Computed values

rhombohedral C1 N1 Nb1 Ti1(112̄0) in R3m, 6.2 Å film | vdW-DF-C09 (remark: doubtful: it includes the strain energy of another functional's geometry) | surface energy σ: 3.48 J/m²
Ca2ZnSn in Amm2, (010) surface, 6.5 Å film | PET-OMAD-S (machine-learned potential) | surface energy σ: 0.66 J/m²
monoclinic Ge1 N2 O1 Si1(100) in P2₁, 4.8 Å film | MACE-MPA-0 (machine-learned potential) | surface energy σ: 1.51 J/m²
ZnCl2 in I-42d, (110) surface, 7.8 Å film | DFT-PBEsol | surface energy σ: 0.27 J/m²
monoclinic ordered W₀.₆Mo₀.₄(100) in C2/m, 19.5 Å film | DFT-r2SCAN (remark: doubtful: it includes the strain energy of another functional's geometry) | surface energy σ: 3.69 J/m²
orthorhombic Cu3 Ni1(110) in Pmmm, 4.1 Å film | EAM (force field) | surface energy σ: 2.26 J/m²
orthorhombic Ni1 Pt1 Si2(100) in Pmn2₁, 14.0 Å film | DFT-r2SCAN (remark: doubtful: it includes the strain energy of another functional's geometry) | surface energy σ: 1.74 J/m²
monoclinic Co1 Ni6(100) in C2/m, 14.9 Å film | vdW-DF (remark: doubtful: it includes the strain energy of another functional's geometry) | surface energy σ: 2.31 J/m²
corundum-type Ga₂O₃(101̄1), 6.3 Å film | PBE+D3 (remark: doubtful: it includes the strain energy of another functional's geometry) | surface energy σ: 0.91 J/m²
MnWO4 in P2/c, (001) surface, 10.0 Å film | MACE-MPA-0 (machine-learned potential) | surface energy σ: 1.01 J/m²
fluorite-type Al₂Cu(111) in Fm3̄m, 13.2 Å film | WC (remark: doubtful: it includes the strain energy of another functional's geometry) | surface energy σ: 1.39 J/m²
orthorhombic Mn1 Ni2 P2 Sc1(010) in Pmc2₁, 6.9 Å film | DFT-PBEsol | surface energy σ: 1.90 J/m²
ZrB12 in Fm-3m, (001) surface, 11.1 Å film | DFT-PBEsol | surface energy σ: 3.98 J/m²
orthorhombic Ag1 Al1 Cu1(100) in Imm2, 9.1 Å film | DFT-PBEsol | surface energy σ: 1.54 J/m²
orthorhombic Ag1 Cu1 In1 Sn1(100) in Pmn2₁, 6.2 Å film | DFT (LDA) (remark: doubtful: it includes the strain energy of another functional's geometry) | surface energy σ: 0.87 J/m²
GaAlSb2 in R3m, (11-20) surface, 4.3 Å film | DFT (LDA) (remark: doubtful: it includes the strain energy of another functional's geometry) | surface energy σ: 0.57 J/m²
D023 HfAl3 in I4/mmm, (100) surface, 9.8 Å film | DFT-PBE (remark: doubtful: it includes the strain energy of another functional's geometry) | surface energy σ: 1.67 J/m²
rhombohedral O2 Pb1 Sn1(112̄0) in R3m, 7.6 Å film | DFT-PBEsol (remark: doubtful: it includes the strain energy of another functional's geometry) | surface energy σ: -0.06 J/m²
corundum-type Ti2O3 in R-3c, (0001) surface, 9.3 Å film | DFT-PBE (remark: doubtful: it includes the strain energy of another functional's geometry) | surface energy σ: 1.70 J/m²
NiFe in P-6m2, (11-20) surface, 6.2 Å film | DFT-PBEsol | surface energy σ: 2.63 J/m²
trigonal Ca1 Cd2 P2(112̄0) in P3̄m1, 8.6 Å film | DFT-PBE | surface energy σ: 0.71 J/m²
orthorhombic ordered HgSe₀.₅Te₀.₅(010) in Pmc2₁, 7.7 Å film | DFT-PBE (remark: doubtful: it includes the strain energy of another functional's geometry) | surface energy σ: 0.12 J/m²
hexagonal In1 Ni1 Th1(101̄0) in P6̄2m, 6.3 Å film | DFT-r2SCAN | surface energy σ: 1.52 J/m²
tetragonal Br4 Pa1(101) in I4₁/amd, 11.8 Å film | SevenNet-l3i5 (machine-learned potential) (remark: doubtful: the cells may differ in a second way, such as a distortion that only some of them made, so their differences needn't come from the stated change) | surface energy σ: -0.07 J/m²